Compound & Symmetry & Case & Functional & Remark & Result \\
\hline
AuAs2F12 & P-1 & Se substituting for F (site 5 of 6), 1 in 24 & OFR2 & - & electronic density of states near the Fermi level (within about 0.4 eV) 0.147 states/eV per atom \\
trigonal BaSi$_{2}$ & - & neutral interstitial K atom, 54-site supercell & HISS & doubtful: the cells may differ in a second way, such as a distortion that only some of them made, so their differences needn't come from the stated change & electronic density of states near the Fermi level (within about 0.4 eV) 0.234 states/eV per atom \\
ordered Ba$_{0.8}$Ca$_{0.2}$Te & R$\bar{3}$m, #166 & (11$\bar{2}$0) surface plane, slab thickness = 9.6 Å & r²SCAN & - & ionisation energy 4.26 eV \\
Ba$_{3}$Na$_{3}$AsSb$_{2}$ & P$\bar{6}$2m, #189 & (10$\bar{1}$0) surface plane, slab thickness = 14.4 Å & BEEF-vdW & doubtful: it includes the strain energy of another functional's geometry & surface formation energy 0.59 J m-2 \\
bcc Fe & Im-3m & Mn substituting for Fe, 1 in 32 & GGA-PBEsol & - & electronic density of states near the Fermi level (within about 0.4 eV) 0.960 states/eV per atom; spin polarisation of the electronic states near the Fermi level 36.38 %; net spin magnetic moment per cell 66.29 μB; largest on-site spin moment 2.252 μB \\
CuBaSi & P4/nmm, #129 & neutral interstitial H atom, 24-site supercell & GGA-PBEsol & - & electronic density of states near the Fermi level (within about 0.4 eV) 0.538 states/eV per atom \\
Al$_{4}$Ga$_{3}$As$_{7}$ & I$\bar{4}$m2, #119 & Hg incorporated on the Ga sublattice (site 1 of 2), 1 of 6 replaced & r2SCAN+rVV10+SOC & doubtful: it includes the strain energy of another functional's geometry & substitution energy E$_{sub}$ 1.74 eV \\
YScN2 & I41/amd & (001) surface, 11.6 Å film & GGA-PBEsol & - & surface formation energy 1.16 J m-2 \\
NiPt$_{6}$Co$_{2}$ & Fmmm, #69 & (010) surface plane, slab thickness = 11.2 Å & r²SCAN & - & mean nearest-neighbor separation 2.596 Å; film thickness t from the outermost nuclear positions 9.230 Å; minimum nearest-neighbour distance 2.580 Å \\
Pt$_{2}$MnSc & I4/mmm, #139 & - & r²SCAN & - & electronic density of states near the Fermi level (within about 0.2 eV) 0.334 states/eV per atom; Fermi-surface average of v$_{F}$ 6.272 10⁵ m/s; spin polarisation of the electronic states near the Fermi level -20.30 %; largest on-site spin moment 4.233 μB \\
half-Heusler CoNbGe & - & (110) surface plane, slab thickness = 18.0 Å & HSE & doubtful: it includes the strain energy of another functional's geometry & surface formation energy 2.76 J m-2 \\
ordered OsSi$_{0.25}$Ge$_{0.75}$ & R3, #146 & - & GGA-PBEsol & - & bulk modulus 213 GPa \\
TaPt2 & Immm & neutral Ta vacancy, 27-atom cell, Ta-rich & GGA-PBEsol & - & ΔE$_{f}$ 3.77 eV \\
VB$_{2}$F$_{8}$ & C2/m, #12 & neutral interstitial Li atom, 33-site supercell & HSE06+D3(BJ) & - & computed widest DOS gap near the Fermi level E$_{F}$ 1.661 eV; computed energy of the lowest unoccupied state relative to the highest occupied state 0.099 eV; net spin magnetic moment per cell 10 μB; largest on-site spin moment 2.825 μB \\
Ca2WO5 & C2 & (001) surface, 21.5 Å film & HSE & - & computed band gap 5.05 eV \\
SrAsH & P2$_{1}$/m, #11 & (110) surface plane, slab thickness = 15.8 Å & DFT-LDA & - & ionisation energy 3.81 eV \\